Computed values

Within DFT (r2SCAN), a Ga atom (bonded to 5 O; 3.60 Å from the defect) at an O vacancy (charge +2; the missing O was bonded to 2 In and 1 Ga; nearest metals In at 1.6 Å, Ga at 2.6 Å, In at 2.6 Å, Ga at 3.1 Å and Ga at 3.6 Å) in non-crystalline In-Ga oxide of metal composition In:Ga = 1:2 (remark: not checked against measurements; a learned potential made the glass; includes a lasting rearrangement of the glass; without the cell's charged background, about 0.2 eV higher per unit of positive charge; with the core hole its sign may differ) is found to have an initial-state Ga 1s core-level binding energy shift relative to the Ga average in the defect-free film of 0.42 eV and a defect-induced initial-state shift in the Ga 1s binding energy of the same atom of 0.31 eV. Within ωB97M-V/SMD//B3LYP-D4 with no outer waters, aqueous [VO(C6H5O2)2(H2O)2]⁺ (distorted octahedral, singlet, ligand bound by 2 phenolic O and 1 phenolic OH, protonated at coordinated phenolic O and phenolic O; ligand, in any protonation state: catecholate) is found to have an IAO net charge q(V) of 1.47 e, a mean intrinsic atomic orbital charge per catecholate ligand of -0.23 e, a ⟨q_IAO⟩ of the H₂O ligands of 0.19 e, an O(oxo) IAO charge of -0.38 e and an IAO charge on the most positive H of 0.453 e. a C vacancy near the interface of SiO2 on 4H-SiC(1-100) (0.2 Å into the 4H-SiC from interface 1, at a site bonded to 1 O + 3 Si) was studied in hybrid DFT (HSE06) (remark: one site in one model; the defect moves or rebonds away from this site; its rebonding leaves an atom further out short of a bond; not converged with the cell's size; this method missed its lab check), where its Hubbard U of the defect level, U_eff, with q = -1 as the middle charge state equals -0.05 eV. Within HSE06 on r2SCAN+rVV10 geometries, antipolar orthorhombic (Pbca) ZrO2 with Lu on 6.25% of the cation sites and compensating vacancies on 1.56% of the O sites (clamped to the polar phase's (001) plane at 0% biaxial strain, in its own lowest orientation, one quasi-random Zr30Lu2O63 cell) (remark: not checked against measurements) is found to have a theoretical band-gap energy (counting any defect levels) of 4.93 eV. The reaction O-H* + O-Mg(OH)* → (O)2Mg* + H2O (condensation; following O-H* + MgCp2 → O-Mg(C5H5)* + CpH and then O-Mg(C5H5)* + H2O → O-Mg(OH)* + CpH; the grafted Mg is bonded to two O and one OH of the surface) on hydroxylated m-HfO₂(-111) (2.3 terminal OH nm⁻², 2.3 bridging OH nm⁻²) (in-plane supercell area of 1.31 nm²) was studied in HSE06-D3(BJ)//r2SCAN+rVV10, where its E_LUMO − E_vac of the slab after reaction, with any gaseous byproduct removed equals -1.71 eV. Within DD-PBE0 on HSE06 geometries, a complex of zirconium-site aluminum and oxygen-site carbon in monoclinic zirconia (charge +2, spin 1/2, on the O site with 3 Zr at a mean 2.09 Å, about C1 symmetry, nucleus: O with 1 C at 1.38 Å and 2 Zr at 2.13 to 2.19 Å, 1.38 Å from the atom with the most spin) is found to have an isotropic ¹⁷O HFCC of -5.38 MHz, a ¹⁷O anisotropic HFCC A_aniso (A∥ = A_iso + 2A_aniso) of -10.8 MHz, a ¹⁷O nuclear quadrupole coupling e²Qq/h of -6.74 MHz and a Voronoi spin population of the atom of 0.069 electrons. The band of the O-H stretch of weakly hydrogen-bonded OH bonded to Si (mixed with the O-H stretch of weakly hydrogen-bonded OH bonded to Hf and Si; one mode per cell) at the reacting site after the step O-HfBr3* + H → O-HfBr2* + HBr (earlier: HfBr4 binds at O-H and loses Br as HBr) on α-cristobalite SiO2(101) with 4.9 single silanols per nm² (1.6 nm² cell) was studied in rev-vdW-DF2 (remark: the product may have lower forms), where its mean bond distance of the stretching bonds equals 0.984 Å. the reaction SiHF3* → SiHF2* + F* on Co/Si-terminated CoSi2(110) was studied in r2SCAN+rVV10//rev-vdW-DF2 (remark: the same calculation in rev-vdW-DF2 missed its lab check; it probably has a faster way to split), where its forward activation barrier from the adsorbed reactant equals 0.90 eV and its energy of the activated complex relative to the reactant in the gas phase equals 0.61 eV.